Simulation summary

Formula; System; Method; Remark; Result
hydroxylated α-Al2O3(0001) surface with 15.3 nm⁻² of bridging OH; "reaction O-SiH3* + H2O → O-SiH2(OH)* + H2 (co-reactant's ligand exchange; following O-H* + SiH3(NiPr2) → O-SiH3* + HNiPr2; the grafted Si is bonded to one O of the surface), 1.37 nm² cell"; transition-state theory on RPBE//r2SCAN+rVV10; r2SCAN+rVV10 missed its lab check on barriers; "log10 of the rate of crossing the barrier in s⁻¹ (from the gas at 1 Torr, per free site, 100 °C) -18.0; log10 of the rate of crossing the barrier in s⁻¹ (from the gas at 1 Torr, per free site, 200 °C) -14.0; log10 of the rate of crossing the barrier in s⁻¹ (from the gas at 1 Torr, per free site, 300 °C) -11.4; log10 of the rate of crossing the barrier in s⁻¹ (from the gas at 1 Torr, per free site, 400 °C) -9.6; log10 of the rate constant of crossing the barrier in s⁻¹ (from the adsorbed state, 100 °C) -10.3; log10 of the rate constant of crossing the barrier in s⁻¹ (from the adsorbed state, 200 °C) -5.8"
Ge(100)-(2×1), with one H on each dimer atom; reaction Ge-H* + BCl3 → Ge-Cl* + BHCl2 (ligand's swap with surface hydrogen), 1.28 nm² cell; transition-state theory on ωB97M-V//r2SCAN+rVV10 with a CCSD(T) cluster correction; not checked against measurements; "log10 of the rate of crossing the barrier in s⁻¹ (from the gas at 1 Torr, per free site, 100 °C) -3.9; log10 of the rate of crossing the barrier in s⁻¹ (from the gas at 1 Torr, per free site, 200 °C) -2.7; log10 of the rate of crossing the barrier in s⁻¹ (from the gas at 1 Torr, per free site, 300 °C) -2.0; log10 of the rate of crossing the barrier in s⁻¹ (from the gas at 1 Torr, per free site, 400 °C) -1.4; log10 of the rate constant of crossing the barrier in s⁻¹ (from the adsorbed state, 100 °C) 4.9; log10 of the rate constant of crossing the barrier in s⁻¹ (from the adsorbed state, 200 °C) 6.6"
(101) surface of α-cristobalite SiO2 with a single-silanol density of 4.9 nm⁻²; "etch step (*O)SiCl3 + HCl(g) → *OH + SiCl4(g) (HCl breaking the last Si-O back bond; once the site has reacted with 2 HCl), 1.63 nm² cell"; transition-state theory on rev-vdW-DF2//r2SCAN+rVV10; r2SCAN+rVV10 missed its lab check on barriers; "log10 of the rate of crossing the barrier in s⁻¹ (from the gas at 1 Torr, per free site, 25 °C) -20.8; log10 of the rate of crossing the barrier in s⁻¹ (from the gas at 1 Torr, per free site, 250 °C) -11.0; log10 of the rate of crossing the barrier in s⁻¹ (from the gas at 1 Torr, per free site, 600 °C) -5.7; log10 of the rate constant of crossing the barrier in s⁻¹ (from the adsorbed state, 25 °C) -18.5; log10 of the rate constant of crossing the barrier in s⁻¹ (from the adsorbed state, 250 °C) -5.5; log10 of the rate constant of crossing the barrier in s⁻¹ (from the adsorbed state, 600 °C) 1.3"
fivefold site on the (100) surface of ScF3; ligand transfer F* + HCOOH → HCOO* + HF, which hands HCOO to a top Sc atom (originally bonded to 5 F), 1.62 nm² cell; transition-state theory on rev-vdW-DF2//r2SCAN+rVV10; "r2SCAN+rVV10 missed its lab check on barriers; a lower path may exist"; "log10 of the rate of crossing the barrier in s⁻¹ (from the gas at 1 Torr, per free site, 350 °C) -1.3; log10 of the rate constant of crossing the barrier in s⁻¹ (from the adsorbed state, 150 °C) -7.5; log10 of the rate constant of crossing the barrier in s⁻¹ (from the adsorbed state, 250 °C) -3.7; log10 of the rate constant of crossing the barrier in s⁻¹ (from the adsorbed state, 350 °C) -1.1"
hydrogen-terminated Si(110) surface with one H atom bonded to each topmost Si; reaction Si-H* + InMe3 → Si-InMe2* + CH4 (ligand exchange on a hydrogen-ended surface), 1.25 nm² cell; transition-state theory on HSE06-D3(BJ)//r2SCAN+rVV10 with a CCSD(T) cluster correction; not checked against measurements; "log10 of the rate of crossing the barrier in s⁻¹ (from the gas at 1 Torr, per free site, 100 °C) -13.9; log10 of the rate of crossing the barrier in s⁻¹ (from the gas at 1 Torr, per free site, 200 °C) -11.0; log10 of the rate of crossing the barrier in s⁻¹ (from the gas at 1 Torr, per free site, 300 °C) -9.0; log10 of the rate of crossing the barrier in s⁻¹ (from the gas at 1 Torr, per free site, 400 °C) -7.6; log10 of the rate constant of crossing the barrier in s⁻¹ (from the adsorbed state, 100 °C) -7.8; log10 of the rate constant of crossing the barrier in s⁻¹ (from the adsorbed state, 200 °C) -3.5"
Ni(111) at zero adsorbate coverage; etch step CH3Cl(g) → CH3 (on 3 Ni) + Cl (on 3 Ni) (CH3Cl breaking its C-Cl bond), 0.83 nm² cell; transition-state theory on r2SCAN+rVV10; not checked against measurements; "log10 of the rate of crossing the barrier in s⁻¹ (from the gas at 1 Torr, per free site, 25 °C) 4.9; log10 of the rate of crossing the barrier in s⁻¹ (from the gas at 1 Torr, per free site, 250 °C) 4.1; log10 of the rate of crossing the barrier in s⁻¹ (from the gas at 1 Torr, per free site, 600 °C) 4.0; log10 of the rate constant of crossing the barrier in s⁻¹ (from the adsorbed state, 25 °C) 6.0; log10 of the rate constant of crossing the barrier in s⁻¹ (from the adsorbed state, 250 °C) 9.1; log10 of the rate constant of crossing the barrier in s⁻¹ (from the adsorbed state, 600 °C) 10.8"
(0001) face of beta-Si3N4 carrying 6.0 NH2 and 6.0 NH groups per square nanometer; "etch step (*N)2SnF2 + HF(g) → (*N)SnF3···*NH (HF adding across the Sn-N back bond; once the site has reacted with 1 HF; Sn in place of the reacting Si atom; the site also has a dative bond to *NH2), 1.50 nm² cell"; transition-state theory on HSE06-D3(BJ)//r2SCAN+rVV10; r2SCAN+rVV10 missed its lab check on barriers; "log10 of the rate of crossing the barrier in s⁻¹ (from the gas at 1 Torr, per free site, 250 °C) 4.7; log10 of the rate of crossing the barrier in s⁻¹ (from the gas at 1 Torr, per free site, 600 °C) 3.6; log10 of the rate constant of crossing the barrier in s⁻¹ (from the adsorbed state, 25 °C) 4.3; log10 of the rate constant of crossing the barrier in s⁻¹ (from the adsorbed state, 250 °C) 7.8; log10 of the rate constant of crossing the barrier in s⁻¹ (from the adsorbed state, 600 °C) 9.7"
pristine AlAs(110); "reaction GeH4(g) → GeH3* + H* (dissociative adsorption; GeH3 goes to the Al atom and H to the As atom) at two bonded surface atoms (bare Al and bare As), 1.36 nm² cell"; transition-state theory on r2SCAN+rVV10; this method missed its lab check on barriers; "log10 of the rate of crossing the barrier in s⁻¹ (from the gas at 1 Torr, per free site, 400 °C) -1.2; log10 of the rate of crossing the barrier in s⁻¹ (from the gas at 1 Torr, per free site, 550 °C) -0.3; log10 of the rate of crossing the barrier in s⁻¹ (from the gas at 1 Torr, per free site, 700 °C) 0.4; log10 of the rate constant of crossing the barrier in s⁻¹ (from the adsorbed state, 400 °C) 5.0; log10 of the rate constant of crossing the barrier in s⁻¹ (from the adsorbed state, 550 °C) 6.4; log10 of the rate constant of crossing the barrier in s⁻¹ (from the adsorbed state, 700 °C) 7.4"
MgCl2(10-14) facet; ligand transfer Cl* + CH3COOH → CH3COO* + HCl, which hands CH3COO to a top Mg atom (originally bonded to 5 Cl), 1.56 nm² cell; transition-state theory on ωB97M-V//r2SCAN+rVV10; "r2SCAN+rVV10 missed its lab check on barriers; the products lie above the transition state"; "log10 of the rate of crossing the barrier in s⁻¹ (from the gas at 1 Torr, per free site, 250 °C) 4.6; log10 of the rate of crossing the barrier in s⁻¹ (from the gas at 1 Torr, per free site, 350 °C) 4.1; log10 of the rate constant of crossing the barrier in s⁻¹ (from the adsorbed state, 150 °C) 4.8; log10 of the rate constant of crossing the barrier in s⁻¹ (from the adsorbed state, 250 °C) 6.3; log10 of the rate constant of crossing the barrier in s⁻¹ (from the adsorbed state, 350 °C) 7.4"
clean AlN(000-1)-(2×2) surface with Al adatoms; "reaction NH2N(CH3)2(g) → NH2* + N(CH3)2* (dissociative adsorption; NH2 goes to the N rest atom and N(CH3)2 to the Al adatom) at an adatom and the nearest rest atom (bare Al and bare N), 1.00 nm² cell"; transition-state theory on rev-vdW-DF2//r2SCAN+rVV10; r2SCAN+rVV10 missed its lab check on barriers; "log10 of the rate of crossing the barrier in s⁻¹ (from the gas at 1 Torr, per free site, 1350 °C) 4.5; log10 of the rate of crossing the barrier in s⁻¹ (from the gas at 1 Torr, per free site, 1600 °C) 4.2; log10 of the rate constant of crossing the barrier in s⁻¹ (from the adsorbed state, 1100 °C) 8.8; log10 of the rate constant of crossing the barrier in s⁻¹ (from the adsorbed state, 1350 °C) 9.5; log10 of the rate constant of crossing the barrier in s⁻¹ (from the adsorbed state, 1600 °C) 10.0"
F-covered Si0.5Ge0.5(100) surface (2×1, 1 F on each dimer atom); etch step (*Ge)(*Si)(*SiF)GeF + HF(g) → (*Ge)(*Si)GeF2 + *SiHF (HF breaking the Ge-Si dimer bond), at the Ge that starts bonded to F at 1.75, Si at 2.40, Si at 2.47 and Ge at 2.44 Å, whose 2.47 Å bond breaks, 1.22 nm² cell; transition-state theory on HSE06-D3(BJ)//r2SCAN+rVV10; "r2SCAN+rVV10 missed its lab check on barriers; one random arrangement of the alloy"; "log10 of the rate of crossing the barrier in s⁻¹ (from the gas at 1 Torr, per free site, 25 °C) -17.7; log10 of the rate of crossing the barrier in s⁻¹ (from the gas at 1 Torr, per free site, 250 °C) -8.8; log10 of the rate of crossing the barrier in s⁻¹ (from the gas at 1 Torr, per free site, 600 °C) -3.9; log10 of the rate constant of crossing the barrier in s⁻¹ (from the adsorbed state, 25 °C) -15.1; log10 of the rate constant of crossing the barrier in s⁻¹ (from the adsorbed state, 250 °C) -3.0; log10 of the rate constant of crossing the barrier in s⁻¹ (from the adsorbed state, 600 °C) 3.3"
HfF4(100) facet; ligand transfer F* + HBr → Br* + HF, which hands Br to a top Hf atom (originally bonded to 6 F), 1.52 nm² cell; transition-state theory on HSE06-D3(BJ)//r2SCAN+rVV10; "r2SCAN+rVV10 missed its lab check on barriers; a lower path may exist; the products lie above the transition state"; "log10 of the rate of crossing the barrier in s⁻¹ (from the gas at 1 Torr, per free site, 150 °C) 2.1; log10 of the rate of crossing the barrier in s⁻¹ (from the gas at 1 Torr, per free site, 250 °C) 2.1; log10 of the rate of crossing the barrier in s⁻¹ (from the gas at 1 Torr, per free site, 350 °C) 2.1; log10 of the rate constant of crossing the barrier in s⁻¹ (from the adsorbed state, 150 °C) 6.2; log10 of the rate constant of crossing the barrier in s⁻¹ (from the adsorbed state, 250 °C) 7.4; log10 of the rate constant of crossing the barrier in s⁻¹ (from the adsorbed state, 350 °C) 8.3"